gaseous CaBr2, name: calcium dibromide; PBE0-D3(BJ)//ωB97X-D3(BJ) (remark: not checked against measurements); ionisation energy (vertical): 9.59 eV; adiabatic ionization potential: 8.99 eV; electron affinity (vertical): 0.99 eV; AEA: 1.21 eV; vertical detachment energy (VDE) of the anion: 1.44 eV
gaseous Mo(OAc)2, name: bis(acetato)molybdenum; B2GP-PLYP-D3(BJ)//ωB97X-D3(BJ) (remark: not checked against measurements); ionisation energy (vertical): 8.07 eV; adiabatic ionization potential: 7.29 eV
gaseous MoClBr, name: bromochloromolybdenum; PBE0-D3(BJ)//ωB97X-D3(BJ) (remark: not checked against measurements); ionisation energy (vertical): 8.69 eV; adiabatic ionization potential: 8.53 eV; electron affinity (vertical): 1.83 eV; AEA: 2.49 eV; vertical detachment energy (VDE) of the anion: 2.82 eV
gaseous GeFBr3, name: tribromofluorogermane; r2SCAN-D4//ωB97X-D3(BJ) (remark: this method's mean absolute error is over its lab check's limit); ionisation energy (vertical): 10.47 eV
gaseous Ta(NtBu)(NEt2)2, name: (tert-butylimido)bis(diethylamido)tantalum; PBE0-D3(BJ)//ωB97X-D3(BJ) (remark: not checked against measurements); ionisation energy (vertical): 6.13 eV; IE_ad (rearranged cation structure): 5.50 eV; electron affinity (vertical): 0.26 eV; AEA: 0.39 eV; vertical detachment energy (VDE) of the anion: 0.42 eV
gaseous FCO, name: fluoroformyl radical; ωB97M-V//ωB97X-D3(BJ) (remark: not checked against measurements); ionisation energy (vertical): 11.25 eV; electron affinity (vertical): 1.36 eV; EA_ad (anion greatly elongated): 2.39 eV; VDE of the anion (substantial bond elongation): 3.70 eV
gaseous Hf(MeCp)2Me(OMe), name: methoxo(methyl)bis(methylcyclopentadienyl)hafnium; r2SCAN-D4//ωB97X-D3(BJ) (remark: not checked against measurements); ionisation energy (vertical): 7.48 eV; adiabatic ionization potential: 7.32 eV
gaseous Al(OH2), name: aquaaluminium; PBE0-D3(BJ)//ωB97X-D3(BJ) (remark: not checked against measurements; a structure keeps a stray imaginary mode; the neutral has a lower form); ionisation energy (vertical): 5.21 eV; adiabatic ionization potential: 5.19 eV; adiabatic EA with rearrangement of the anion: 2.66 eV
gaseous Zn(allyl)Me, name: (allyl)(methyl)zinc; r2SCAN-D4//ωB97X-D3(BJ) (remark: not checked against measurements); ionisation energy (vertical): 8.04 eV; adiabatic ionization potential: 7.63 eV
gaseous GeH2(tBu), name: (tert-butyl)dihydridogermanium; r2SCAN-D4//ωB97X-D3(BJ) (remark: not checked against measurements); ionisation energy (vertical): 7.86 eV; adiabatic ionization potential: 7.04 eV; electron affinity (vertical): 0.85 eV; AEA: 1.52 eV; vertical detachment energy (VDE) of the anion: 1.98 eV
gaseous AsH2(OtBu), name: (tert-butoxy)arsine; r2SCAN-D4//ωB97X-D3(BJ) (remark: not checked against measurements); ionisation energy (vertical): 9.28 eV
gaseous Sn(dmamp)2, name: bis(1-dimethylamino-2-methyl-2-propoxo)tin; ωB97M-V//ωB97X-D3(BJ) (remark: not checked against measurements); ionisation energy (vertical): 7.20 eV; adiabatic ionization potential: 6.73 eV
gaseous FeF3, name: iron trifluoride; r2SCAN-D4//ωB97X-D3(BJ) (remark: not checked against measurements); ionisation energy (vertical): 12.37 eV; adiabatic ionization potential: 11.80 eV; electron affinity (vertical): 2.74 eV; AEA: 2.97 eV; vertical detachment energy (VDE) of the anion: 3.35 eV
gaseous CH2SiH3, name: silylmethyl radical; CCSD(T)//ωB97X-D3(BJ) (remark: not checked against measurements); ionisation energy (vertical): 9.39 eV; IE_ad (rearranged cation structure): 6.99 eV; electron affinity (vertical): 0.73 eV; vertical detachment energy (VDE) of the anion: 1.31 eV
gaseous RuF2(CO), name: carbonyldifluororuthenium; CCSD(T)//ωB97X-D3(BJ) (remark: not checked against measurements); ionisation energy (vertical): 9.91 eV; adiabatic ionization potential: 9.38 eV; electron affinity (vertical): 2.67 eV; AEA: 2.91 eV; vertical detachment energy (VDE) of the anion: 3.10 eV
gaseous phenol; ωB97M-V//ωB97X-D3(BJ); ionisation energy (vertical): 8.54 eV; adiabatic ionization potential: 8.32 eV
gaseous Mg(OH)(OtBu), name: (tert-butoxo)(hydroxo)magnesium; B2GP-PLYP-D3(BJ)//ωB97X-D3(BJ) (remark: not checked against measurements); ionisation energy (vertical): 9.40 eV; adiabatic ionization potential: 8.85 eV; AEA: 0.38 eV; vertical detachment energy (VDE) of the anion: 1.18 eV
gaseous ZnEt(NHtBu), name: (tert-butylamido)(ethyl)zinc; ωB97M-V//ωB97X-D3(BJ) (remark: not checked against measurements); ionisation energy (vertical): 7.81 eV; adiabatic ionization potential: 7.59 eV
gaseous ZrOCl, name: chlorooxozirconium; CCSD(T)//ωB97X-D3(BJ) (remark: not checked against measurements); ionisation energy (vertical): 7.20 eV; adiabatic ionization potential: 7.16 eV; AEA: 1.73 eV; vertical detachment energy (VDE) of the anion: 1.76 eV
gaseous B(allyl)Me2, name: (allyl)dimethylborane; r2SCAN-D4//ωB97X-D3(BJ) (remark: not checked against measurements); ionisation energy (vertical): 8.86 eV; adiabatic ionization potential: 8.31 eV
gaseous SO2Br, name: bromodioxosulfur; ωB97M-V//ωB97X-D3(BJ) (remark: not checked against measurements); ionisation energy (vertical): 10.73 eV; IE_ad (rearranged cation structure): 9.61 eV; electron affinity (vertical): 3.35 eV; AEA: 4.18 eV; vertical detachment energy (VDE) of the anion: 4.31 eV
gaseous GeMe3(OH), name: hydroxytrimethylgermane; CCSD(T)//ωB97X-D3(BJ) (remark: not checked against measurements); ionisation energy (vertical): 10.08 eV; adiabatic ionization potential: 9.26 eV
gaseous SiHMe3, name: trimethylsilane; ωB97M-V//ωB97X-D3(BJ) (remark: not checked against measurements); ionisation energy (vertical): 10.73 eV; adiabatic ionization potential: 9.62 eV
gaseous Li(OAc), name: (acetato)lithium; PBE0-D3(BJ)//ωB97X-D3(BJ) (remark: not checked against measurements); ionisation energy (vertical): 9.86 eV; adiabatic ionization potential: 8.94 eV